First-principles data

r²SCAN+rVV10 predicts that single Sn atom on suspended graphene with a one-ring pore (six C atoms removed) and O substituted at its 6 rim sites (initial adsorption site, periodic layer of 66 atoms per supercell) has a work function (on the atom's side) of 3.25 eV.